DFT results

r2SCAN+rVV10 gives SbSeI (Pnma) a density of 5.67 g/cm³, an energy above competing phases of -42 meV/atom and a cohesive energy of 2.68 eV/atom. In the lab, it shows a density of 5.8 g/cm³ (single crystal).